{"compound": "orthorhombic perovskite YScO3", "system": "-3% uniaxial strain along [001]", "method": "r2SCAN meta-GGA", "calculated smallest direct gap [eV]": 5.140}
{"compound": "Y2TaMoCSi2", "space_group": "Cm", "method": "PET-OMat-S (machine-learned potential)", "shear modulus (Hill average) [GPa]": 70.27, "Young's modulus (Hill average) [GPa]": 180.0, "Poisson's ratio (Hill average)": 0.281, "longitudinal speed of sound in a polycrystal [km/s]": 5.797, "transverse speed of sound in a polycrystal [km/s]": 3.200, "elastic Debye temperature [K]": 404.5}
{"compound": "beta-InSe", "system": "+1% uniaxial strain along [0001]", "method": "rVV10", "energy relative to the unstrained cell [meV/atom]": 0.273, "uniaxial stress, positive in tension [GPa]": 0.277}
{"compound": "face-centered cubic Pd", "method": "DFT (PBEsol)", "density [g/cm³]": 12.16, "mean distance to the nearest neighbour [Å]": 2.739, "lattice constant a [Å]": 3.873, "mean distance from the Pd site to its 12 nearest neighbours [Å]": 2.739, "experiment": "density 12.02 g/cm³ (wrought metal), a = 3.89 Å (fcc)"}
{"compound": "A15 Nb3Si", "space_group": "Pm-3n", "system": "+2.4% uniaxial strain along [001], other dimensions held", "method": "r2SCAN meta-GGA", "remark": "doubtful", "energy relative to the unstrained cell [meV/atom]": 6.042}
{"compound": "monoclinic PbCd3S4", "space_group": "Pm", "method": "HSE06 hybrid DFT", "lattice constant a [Å]": 7.087, "lattice constant b [Å]": 4.202, "lattice constant c [Å]": 7.442, "density [g/cm³]": 5.051, "mean distance to the nearest neighbour [Å]": 2.574, "β of the conventional cell [°]": 93.75}
{"compound": "trigonal PbBi2O6", "space_group": "P-31m", "method": "PET-OMat-S (machine-learned potential)", "shear modulus (Hill average) [GPa]": 33.77, "Young's modulus (Hill average) [GPa]": 87.86, "elastic constant C11 [GPa]": 162.4, "elastic constant C12 [GPa]": 84.82, "elastic constant C13 [GPa]": 45.01, "elastic constant C33 [GPa]": 70.70}
{"compound": "trigonal Co7Ni2Cu", "space_group": "P3m1", "system": "at 8 GPa", "method": "DFT (PBEsol)", "net magnetic moment [μB/atom]": 1.20}